r2SCAN+rVV10 gives Ta(NtBu)(NEt2)3 adsorbed on Si(100)-(2×1), with one NH2 and one H on each dimer, and every NH2 on the same side of the row (coverage 0.42 per nm², intact) a minimum nonbonded Ta(ads)···H(surf) distance of 3.38 Å and a largest change in Ta-N bond length on adsorption of 0.014 Å.